DFT results

Crystal  Space group  Case  Theory  Density of electronic states g(E) within roughly 0.2 eV on either side of the Fermi level [states/eV per atom]  Energy relative to the unstrained structure [meV atom⁻¹]  Half-trace of the in-plane stress tensor (compression negative) [GPa]
Nb2GaC MAX phase  P63/mmc  +2.4% biaxial strain in the (10-10) plane  r2SCAN+D3(BJ)-ATM  0.428  17.77  8.062